Computed values

DFT (LDA) run on CoAl6Ge2 (P31m, #157), neutral aluminum vacancy (V(Al)) (10-fold site), pure-element reservoirs, 27-atom supercell (remark: doubtful: it includes the strain energy of another functional's geometry) finished: formation energy = 1.42 eV
rVV10 run on CoC4N2H8O4 (C2/m, #12), neutral carbon vacancy (V(C)) (3-fold site), 38 atoms per supercell finished: total spin moment per cell = 6 μB, maximum site-projected spin moment = 2.483 μB
DFT (r2SCAN) run on (10-10)-oriented NaTl2CrCl6 surface (P-3m1, #164), slab thickness = 6.0 Å finished: net magnetization = 0.30 Bohr magnetons per atom
DFT (r2SCAN) run on (100)-oriented TiNb2As surface (I-4, #82), slab thickness = 10.2 Å finished: nearest-neighbor distance averaged over all atoms = 2.584 angstrom, extent of the slab's atomic coordinates along the surface normal = 9.708 angstrom, minimum distance between any two atoms = 2.539 angstrom
BLYP run on GeSb4STe6 (P-3m1, #164), hafnium atom occupying an antimony lattice site (Hf(Sb)) (next to 6 Te), 1-in-12 replacement (remark: doubtful: it includes the strain energy of another functional's geometry) finished: substitutional energy = -1.54 eV
DFT (r2SCAN) run on BaCaGa2Si2 (P6_3/mmc, #194), neutral barium vacancy (V(Ba)), 36 atoms per supercell finished: D(E) averaged from about 0.4 eV below to about 0.4 eV above EF = 0.325 states/eV per atom
DFT (PBEsol) run on BaCrP2O7 (P-1, #2), gold atom occupying a chromium lattice site (Au(Cr)), 1-in-4 replacement finished: calculated energy separation between the highest filled and lowest empty states = 0.212 eV
DFT (LDA) run on Y2IrRh3Ge4 (P-4m2, #115), neutral yttrium vacancy (V(Y)), 30 atoms per supercell finished: D(E) averaged from about 0.4 eV below to about 0.4 eV above EF = 0.463 states/eV per atom